At the optB88-vdW//rev-vdW-DF2 level, cyclo-CH(CH2CH3)CH2CH2CH2CH2CH2 adsorbed on Mo(110) (remark: the same calculation in rev-vdW-DF2 missed its lab check) shows an adsorption energy (negative if bound) of -0.94 eV and a formation energy (against CH4(g) and H2(g)) of 4.08 eV.
According to rev-vdW-DF2//r²SCAN+rVV10, atomic Cl adsorbed on Si0.5Ge0.5(100)-(2×1), with one Cl on each dimer atom (coverage 0.82 per nm²) (remark: not checked against measurements; distant slab atoms move, so it may depend on the cell's size; one random arrangement of the alloy; a bond of the surface opens) has an adsorption energy (negative if bound) of -1.90 eV and an adsorption energy (against half a free Cl2 molecule) of -0.49 eV.
According to optB88-vdW//rev-vdW-DF2, Al(CH3)ClI adsorbed on Al-terminated Al3Ti(110) (remark: the same calculation in rev-vdW-DF2 missed its lab check; some starts fell apart, so it may be short-lived) has an adsorption energy (negative if bound) of -1.88 eV and a formation energy (against Al(s), CH4(g), HCl(g), HI(g) and H2(g)) of -3.52 eV.
According to r²SCAN+rVV10, PCl3 adsorbed on bare C54-TiSi2(001) (coverage 0.64 per nm², intact) (remark: not checked against measurements; the thin slab distorts; the surface is metastable, as it has a lower form; at best metastable, as a reacted form is lower in r2SCAN+rVV10) has an adsorption energy (negative if bound) of -1.36 eV.
According to HSE06-D3//r²SCAN+rVV10, SiMe3Cl adsorbed on bare hexagonal La2O3(0001) (coverage 0.83 per nm², intact) (remark: not checked against measurements; at best metastable, as a reacted form is lower in r2SCAN+rVV10) has an adsorption energy (negative if bound) of -0.79 eV.
At the RPBE-D3//r²SCAN+rVV10 level, MoCl5/rutile SnO2(110), hydroxylated (terminal OH: 4.7 nm⁻², bridging OH: 4.7 nm⁻²) (coverage 0.78 per nm², intact) (remark: not checked against measurements; depends on the slab's thickness) shows an adsorption energy (negative if bound) of -0.95 eV.
At the r²SCAN+rVV10 level, SF6 on bare beta-Ga2O3(010) (coverage 0.73 per nm², intact) (remark: not checked against measurements; the surface is metastable, as it has a lower form) shows an adsorption energy (negative if bound) of -0.47 eV.
At the RPBE-D3//r²SCAN+rVV10 level, HBr on the siloxane-terminated α-quartz SiO2(0001) surface (coverage 0.70 per nm², intact) (remark: not checked against measurements) shows an adsorption energy (negative if bound) of -0.24 eV.
According to r²SCAN+rVV10, iPrOH adsorbed on bare α-Al2O3(0001) (coverage 0.73 per nm², intact) has an adsorption energy (negative if bound) of -1.83 eV.
At the r²SCAN+rVV10//rev-vdW-DF2 level, SiH3N(CH3)2 adsorbed on the Si-terminated (10-11) surface of hexagonal MoSi2 (remark: the same calculation in rev-vdW-DF2 missed its lab check) shows an adsorption energy (negative if bound) of -0.74 eV and a formation energy (against CH4(g), NH3(g), SiH4(g) and H2(g)) of 1.11 eV.
At the RPBE-D3//r²SCAN+rVV10 level, AlMe3 adsorbed on bare monoclinic WO3(001) (coverage 0.92 per nm², intact) (remark: not checked against measurements; the gap nearly closes, so it's sensitive to the cell and method; counts from the monomer, though the vapour can be largely dimers; at best metastable, as a reacted form is lower in r2SCAN+rVV10) shows an adsorption energy (negative if bound) of -0.87 eV.
At the rev-vdW-DF2 level, NH3 adsorbed on the Ir(111)(2×2)-O surface with O in fcc hollows at 1/4 ML (coverage 0.98 per nm², intact) (remark: not checked against measurements) shows an adsorption energy (negative if bound) of -1.57 eV.